DFT results

InGa₃Se₃S (space group P3m1), -2.4% biaxial strain in the (0001) plane | DFT (LDA) | hole effective mass mh* harmonically averaged over directions: 0.256 m0
Sc₃InN₄ (space group R-3m) | DFT (r2SCAN) | hole effective mass mh* harmonically averaged over directions: 0.410 m0 | isotropic shear modulus μ (Hill approximation): 138.8 GPa | VRH Young's modulus: 340.2 GPa | elastic tensor component C11: 419.8 GPa | elastic tensor component C12: 110.4 GPa
Mo4Se3Te5 (space group Pm), -1% biaxial strain in the (001) plane | GLLB-SC (remark: doubtful) | hole effective mass mh* harmonically averaged over directions: 1.596 m0
Li4AgCl5 (space group R-3m) | DFT (LDA) | hole effective mass mh* harmonically averaged over directions: 2.286 m0
La3Si2N3O4 (space group Immm), +0.75% biaxial strain in the (001) plane | vdW-DF-cx | hole effective mass mh* harmonically averaged over directions: 1.693 m0 | strain energy: 1.179 meV per atom | direction-averaged in-plane stress σip (positive for tension): 2.085 GPa
chalcopyrite AgAlTe₂, +0.75% biaxial strain in the (001) plane | SCAN | hole effective mass mh* harmonically averaged over directions: 0.288 m0
Na₂PdC₂ (space group P-3m1), at 2.5 GPa | optB88-vdW (remark: doubtful) | hole effective mass mh* harmonically averaged over directions: 0.782 m0
alpha-BeCl2 (space group Ibam) | rVV10 | hole effective mass mh* harmonically averaged over directions: 2.808 m0
tetragonal perovskite BaTiO₃, +2.4% biaxial strain in the (110) plane | DFT-PBEsol (remark: doubtful) | hole effective mass mh* harmonically averaged over directions: 1.268 m0
LaLuO3 (space group P3m1) | DFT (LDA) (remark: doubtful) | hole effective mass mh* harmonically averaged over directions: 1.087 m0
KLiH2S2 (space group P-4m2), at 12 GPa | BLYP | hole effective mass mh* harmonically averaged over directions: 1.150 m0
SrAl₂SnO₆ (space group R32) | DFT-PBE (remark: doubtful) | hole effective mass mh* harmonically averaged over directions: 2.210 m0